Simulation summary

[DLPNO-CCSD(T)/CBS//B3LYP-D4 plus ωB97M-V/SMD solvation] the aqueous cleavage of the Si-H bond of Si(SiH3)3-H (a cluster model of silicon) by HF, 4 further explicit waters, etchant at 1 mol/L, associative path (remark: this method missed its lab check; the vibrations don't confirm a saddle): Gibbs energy of the first transition state relative to the separated reactants (Si-F forms and 2 H transfers, 25 °C) = 103.8 kJ/mol
[RPBE//r2SCAN+rVV10] adsorbate-free anatase TiO2(101), reaction H2O → OH* + H* (dissociative adsorption), 1.16 nm² surface cell (remark: r2SCAN+rVV10 missed its lab check on barriers): activation barrier (from the adsorbed state) = 0.62 eV, transition-state energy (relative to the separated reactants) = 0.16 eV, reverse barrier = 0.26 eV
[DD-PBE0 on HSE06 geometries] Si, Ag on a lattice site, charge +1, spin 1, about Cs symmetry, nucleus: Ag with 4 Si at 2.47 to 2.54 Å, part of the defect, 2.49 Å from the atom with the most spin (remark: the ground state is unsure): net spin on the atom (in its Voronoi cell) = 0.285 electrons
[HISS] As dangling bond (backed by two Ga and one Al) with added OH near the interface of Al2O3 on As-terminated GaAs(001), 1.0 Å from interface 2 on the GaAs side, bottom As-terminated GaAs(001) surface in contact with Al2O3 (remark: one site in one model; the site was built around H, so may be tight; a lower structure may be missing; the passivant also bonds to other atoms; not checked against measurements): binding energy (positive if bound) relative to a free OH radical (Fermi level at the VBM of GaAs) = 2.33 eV, binding energy (positive if bound) relative to a free OH radical (Fermi level at mid-gap of GaAs) = 3.14 eV, binding energy (positive if bound) relative to a free OH radical (Fermi level at the CBM of GaAs) = 3.23 eV
[HSE06 hybrid DFT] monoclinic ZnGaInO4 (P2/m, monoclinic), Mg substitutional on Zn next to a W substitutional on In, Ga and Zn ordered in rows, charge +1, spin 1, on the In site with 6 O at a mean 2.19 Å, about C1 symmetry, nucleus: O with 1 W at 2.02 Å, 1 Mg at 2.05 Å and 2 In at 2.20 to 2.26 Å, 2.02 Å from the atom with the most spin (remark: sensitive to the k-mesh): isotropic ¹⁷O hyperfine coupling a = -1.36 MHz, axial ¹⁷O hyperfine coupling b (A∥ = a + 2b) = -2.93 MHz, quadrupole coupling eQVzz/h of ¹⁷O = 1.77 MHz, field-gradient asymmetry η = 0.32, net spin on the atom (in its Voronoi cell) = 0.050 electrons, net p spin on the atom (in its PAW sphere) = 0.005 electrons
[PBEsol on HSE06 geometries] corundum (Al2O3), N substitutional on O next to a Si substitutional on Al, charge -1, spin 1/2, about C1 symmetry, nucleus: N with 1 Si at 1.68 Å and 3 Al at 1.85 to 1.96 Å, part of the defect, 1.68 Å from the atom with the most spin (remark: this charge is never the stable one): isotropic ¹⁴N hyperfine coupling a = 22.1 MHz, axial ¹⁴N hyperfine coupling b (A∥ = a + 2b) = 2.25 MHz, quadrupole coupling eQVzz/h of ¹⁴N = 0.95 MHz, net spin on the atom (in its Voronoi cell) = 0.042 electrons
[rev-vdW-DF2] the reaction 5 TiCpCl3(g) + 63/2 SiH2I2(g) → Ti5Si3(s) + 5 CpH(g) + 21 SiHI3(g) + 15/2 SiCl2(g) + 37/2 H2(g) (remark: this method missed its lab check, putting depositions too far uphill): electronic reaction energy = 15.70 eV, reaction free energy with each gas at 1 bar (200 °C) = 6.56 eV, reaction free energy with each gas at 1 bar (300 °C) = 4.84 eV, reaction free energy with each gas at 1 bar (400 °C) = 3.08 eV
[r2SCAN+rVV10] HfO2 in the amorphous state, one triplet O2 molecule, guest in the most stable position of one cell, its centre 1.98 Å from the nearest atom of the empty glass, nearest guest–host pair O–O at 2.16 Å (remark: not checked against measurements; a learned potential made the glass; the search can miss sites where the gas takes an electron or reacts; the gas is partly an ion, which semilocal DFT favours; some of the gas's spin passes to the glass): solution energy (from the free gas, negative if bound) = 1.16 eV, zero-point correction to the solution energy = 0.07 eV
[r2SCAN+rVV10//rev-vdW-DF2] the reaction Ta(CH3)3Cl2* → Ta(CH2)(CH3)2Cl2* + H* on Al-terminated Al3Ta(110) precovered with 7.2 CH3 per nm², 1.4 nm² cell (remark: the same calculation in rev-vdW-DF2 missed its lab check on clean surfaces' barriers; the layer has a lower arrangement that the search missed; a lower path may have been missed): activation barrier from the adsorbed reactant = 1.77 eV, energy of the transition state relative to the gas-phase reactant = 1.31 eV
[r2SCAN+rVV10] amorphous MgSiO3, reaction Mg-O + HCl → Mg-Cl + H-O of one molecule with one Mg-O bond, at one 3.71 Å bond picked for a low transition state, with the attacked Mg bonded to 5 O, and the leaving O to 2 Si and 1 Mg at angles of 66°, 116° and 143° to the bond (remark: a learned potential made the glass; the molecule falls apart with no barrier; the attacked bond doesn't fully break): calculated gap of the cell at Γ (in the product) = 4.42 eV
[LAK on r2SCAN geometries] amorphous indium gallium oxide with an atomic In:Ga ratio of 2:1, O atom (bonded to 3 In and 1 Ga; to 2 In and 1 Ga without the defect; 1.52 Å from the defect) at an O vacancy (charge +2; the missing O was bonded to 3 In and 1 Ga; nearest metals Ga at 1.8 Å, In at 2.1 Å, In at 2.1 Å, In at 2.6 Å and Ga at 3.8 Å) (remark: such values missed their lab check; a learned potential made the glass; includes a lasting rearrangement of the glass): quadrupole coupling C_Q of ¹⁷O = -2.38 MHz
[r2SCAN meta-GGA] amorphous gallium zinc oxide with an atomic Ga:Zn ratio of 1:1, O atom (bonded to 2 Ga and 1 Zn; 3.50 Å from the defect) at an O vacancy (charge +2; the missing O was bonded to 1 Ga and 3 Zn; nearest metals Ga at 2.1 Å, Zn at 2.2 Å, Zn at 2.3 Å, Zn at 2.4 Å and Zn at 3.7 Å) (remark: such values missed their lab check; a learned potential made the glass; the sign means little, as η is near 1): quadrupole coupling C_Q of ¹⁷O = -3.93 MHz, field-gradient asymmetry η = 0.99